DFT results

Compound & Space group & Case & Theory & Remark & Energy of formation [eV/atom] \\
\hline
Ba3Lu2O6 & I4/mmm & - & hybrid DFT (HSE06) & - & -3.07 \\
O15 Sr5 Ta4 & P$\bar{3}$m1 & - & LAK & doubtful: it includes the strain energy of another functional's geometry & -3.40 \\
Ce3 S8 Sn1 & Pm$\bar{3}$m & - & MS1 & - & -1.30 \\
Pt1 S6 Sn1 Ta1 & Cm & 2D sheet, 1 monolayer & optB86b-vdW & doubtful: it includes the strain energy of another functional's geometry & -0.60 \\
Mn6SiGe3 & R3m & - & SCAN+rVV10 & doubtful: it includes the strain energy of another functional's geometry & -0.12 \\
Ag1 Cu1 Ga2 V4 & Pm & - & DFT (LDA) & doubtful: it includes the strain energy of another functional's geometry & -0.05 \\
Fe2 O9 Pb1 Sr3 & P$\bar{3}$m1 & - & DFT-PBEsol & - & -1.93 \\
Ni4ZrTi3 & I4/mmm & - & SevenNet-l3i5 (machine-learned potential) & - & -0.36 \\
Ag1 Au1 Ba1 Mg2 & I4mm & - & DFT (r2SCAN) & - & -0.43 \\
Cu4 Hg2 S1 Si2 Te7 & P1 & - & DFT (r2SCAN) & - & -0.18 \\
Sn3Ge3Se4Te2 & Cm & - & DFT (LDA) & - & -0.24 \\
Ag2 Au4 Sn3 & C2/m & - & DFT-PBEsol & - & -0.09 \\